Computed values

With rVV10, we obtain for a P dopant on an O site in Cl$_{4}$MoO in I4, No. 79 (1 in 4) a net spin moment of the cell of 1 μB and a largest spin moment on one atom of 0.244 μB.
Calculations on As$_{4}$CdIn$_{4}$Se in R3m, No. 160 with SOGGA yield a volume of 28.0 Å³/atom.
With vdW-DF3-opt1, we obtain for a neutral Ti vacancy (site 2 of 2) in Ti4AgAl5 in P4/mmm (40-atom cell, from the pure elements) (remark: doubtful: it includes the strain energy of another functional's geometry) a formation energy of 1.77 eV.
Calculations on Hg2SeTe in P-4m2 with r2SCAN yield a lattice constant a of 4.527 Å, a lattice constant c of 12.66 Å, a density of 7.775 g/cm³, a mean distance to the nearest neighbour of 2.747 Å and a shortest distance between two atoms of 2.697 Å.
Calculations on NTi$_{3}$(10$\bar{1}$0) in R$\bar{3}$c, No. 167 (4.4 Å film) with r2SCAN yield a mean distance to the nearest neighbour of 1.973 Å, a distance between the film's outermost nuclei of 2.958 Å and a shortest distance between two atoms of 1.873 Å.
With HSEsol+SOC, we obtain for Ga$_{2}$InTe$_{3}$ in Cm, No. 8 a theoretical band gap of 1.30 eV.
Calculations on a freestanding sheet of ordered W$_{0.4}$Mo$_{0.6}$S$_{0.4}$Se$_{1.6}$ in Cm, No. 8 (2 layers) with optB88-vdW yield an ionization potential of 5.44 eV.
Calculations on Ge substituting for As in Cs2SrCdAs2 in P-4m2 (1 in 16) with r2SCAN+rVV10 yield a substitution energy of 1.90 eV.